## OH-terminated α-cristobalite SiO₂(101) bearing 4.9 single Si–OH groups per square nanometer, O atom (in C8H24N4O3Ta; bonded to C, O and Ta) of the adsorbed product of the step O-Ta(NMe2)4* + O3 → O-Ta(NMe2)3(NMeCH2-OOOH)* (earlier: Ta(NMe2)5 binds at O-H and loses NMe2 as HNMe2), coverage 0.61 per nm²
HSE06 ΔSCF on r2SCAN+rVV10 geometries results
remark: its lab check passed, but had no case like this; the product may have lower forms; less sure, as electrons probably drifted into a level that the hole pulls down
binding energy Eb of the oxygen 1s level with respect to the vacuum level of the surface without adsorbates (calibrated to one measured line): 539.04 eV
O 1s binding energy shift relative to the substrate peak: 1.08 eV

## monoclinic HfO2 (space group P21/c), Sc on Hf's site next to a vacancy of O, charge +2, spin 1/2, on the O site with 3 Hf at a mean 2.08 Å, about C1 symmetry, nucleus: Sc with 6 O at 2.04 to 2.17 Å, part of the defect, 2.17 Å from the atom with the most spin
hybrid DFT (HSE06) results
local spin population from Voronoi analysis: -0.009 electrons
PAW-sphere s spin population of the atom: -0.001 electrons
local p-channel spin population (PAW-sphere projection): -0.001 electrons
d contribution to the site's PAW-sphere spin magnetisation: -0.009 electrons

## HCOOH* → CHOH* + O* on Cp-precovered Ru(0001) (1.9 Cp/nm²), 1.59 nm² cell
harmonic transition-state theory on r2SCAN+rVV10//rev-vdW-DF2 results
remark: the same calculation in rev-vdW-DF2 missed its lab check on clean surfaces' barriers; any barrier to entering the layer is left out
log10(reaction probability per collision from the gas) at 300 °C, site blocking by the layer ignored: -2.6

## wurtzite AlN, As substitutional on Al (AsAl), net spin 1 μB at charge +1 and 0 μB at charge 0
hybrid DFT (HSE06) results
remark: one charge is never the lowest (negative U)
E(+/0) - E_VBM: 2.94 eV
E_CBM - E(+/0): 2.66 eV

## ZnInGaO4 (space group R3m), Y on Zn's site, ordered model, charge +1, no free-carrier scattering, 1e20 defects/cm³
HSE06 (partly with r2SCAN force constants) + T-matrix and Boltzmann transport results
remark: the same calculation in r2SCAN missed its lab check on dopants that give free carriers; the defect's scattering is probably a little low; the real, disordered material conducts heat much less well
mean phonon-defect scattering rate at 0.5 THz (force-constant perturbation only): 0.041 ns⁻¹
mean phonon-defect scattering rate at 1 THz (force-constant perturbation only): 0.62 ns⁻¹
mean phonon-defect scattering rate at 1.5 THz (force-constant perturbation only): 5.1 ns⁻¹

## ferroelectric LiTaO3 (space group R3c), Ag on Ta's site
r2SCAN with HSE06 band edges results
remark: less sure for a partly filled d or f shell; the carriers may be the host's own; a charge may not be stable; the host's gap is unsure
E(4+/0) - E_VBM: 0.91 eV
E_CBM - E(4+/0): 4.53 eV

## Mo(C₆H₆)₂* dissociation into Mo(C₆H₆)* and C₆H₆* on Mo(110) with 9.1 preadsorbed NH per nm², 1.75 nm² cell
harmonic transition-state theory on r2SCAN+rVV10//rev-vdW-DF2 results
remark: the same calculation in rev-vdW-DF2 missed its lab check on clean surfaces' barriers; the layer rearranges into a higher form than its reference, and a lower one may exist; the layer has a lower arrangement that the search missed; the barrier may be too high, as the path starts above the reactants' lowest state; the saddle has no imaginary mode on a rigid slab; DFT didn't follow the whole path; may be too fast, as any rise to the separated fragments isn't counted
log10(k1/s⁻¹), forward step, T = 200 °C: -0.5
log10(k1/s⁻¹), forward step, T = 300 °C: 1.7
log10(k1/s⁻¹), forward step, T = 400 °C: 3.3

## otherwise hydrogen-terminated Si(110) surface, gain peak (mostly the Ge-H stretch of GeH3 bonded to Ge) in the infrared difference spectrum (after less before, reacting groups only, field normal to the surface, 20 cm-1 line width) of the step Ge2H6(g) → GeH3* + GeH3* (at two bonded surface atoms (bare Ge and bare Ge)), 1.3 nm² cell
r2SCAN+rVV10 results
remark: not checked against measurements; the product may have lower forms
increase in IIR per cell, reported as one line of the same peak amplitude: 4.7 km/mol